Q: What does r2SCAN give for Sb substituting for As in wurtzite AlAs (P63mc) (1 in 24)?
A: The lattice constant a is 4.019 Å, the lattice constant c is 6.612 Å, the mean distance from the doped site to its 4 nearest neighbours is 2.613 Å and the change in volume per atom is 1.097 %.

Task: estimate the SevenNet-l3i5+D3(BJ) (machine-learned potential) result for Sn3Ge2S5Se5 (Cm).
Answer: lowest optical phonon at the zone centre (negative if imaginary) 33.75 cm⁻¹

Task: estimate the r2SCAN result for a film with its surfaces parallel to the (110) planes of AgAu2Nb (~8 Å thick, outermost Ag replaced by Zn) (remark: doubtful).
Answer: density of states within about 0.2 eV of the Fermi level 0.794 states/eV per atom

Task: estimate the r2SCAN result for a hafnium atom occupying a niobium lattice site in monoclinic NbAlO4 (1/6 substitution).
Answer: lattice constant a 12.19 Å, lattice constant b 3.770 Å, lattice constant c 6.499 Å, mean distance from the doped site to its 6 nearest neighbours 2.059 Å and change in volume per atom 1.022 %

Q: What does mBEEF give for PtCu2Al (I-4m2)?
A: The density of states within about 0.4 eV of the Fermi level is 0.330 states/eV per atom.

Task: estimate the PBEsol result for NiMgN (#131).
Answer: lattice constant a 3.460 Å and lattice constant c 5.915 Å

Q: What does SOGGA give for a (010)-oriented ordered Zr0.4Ti0.6C surface (#71) (film thickness 8.9 Å) (remark: doubtful: it includes the strain energy of another functional's geometry)?
A: The surface energy is 1.82 J/m².

Task: estimate the r2SCAN result for the (10-10) surface of LaRh2 (P63/mmc) (4.6 Å film).
Answer: surface energy 1.46 J/m²